- monoclinic Al<sub>4</sub>Ni<sub>3</sub> (C2/m): GGA-PBE N(E) within ~0.2 eV of E<sub>F</sub> 0.506 states/eV per atom
- hexagonal MoTaS<sub>4</sub> (P-6m2), at 6 gigapascals: GGA-PBE N(E) within ~0.2 eV of E<sub>F</sub> 0.401 states/eV per atom
- tetragonal VTiBa<sub>2</sub>O<sub>6</sub> (P4/mmm): GGA-PBEsol N(E) within ~0.2 eV of E<sub>F</sub> 0.260 states/eV per atom, spin polarisation of the electronic states near the Fermi level 37.80 %, maximum spin magnetic moment on a single atom 0.518 Bohr magnetons
- rhombohedral Pb<sub>5</sub>C<sub>4</sub>Ge (R3m): DFT-LDA N(E) within ~0.2 eV of E<sub>F</sub> 0.185 states/eV per atom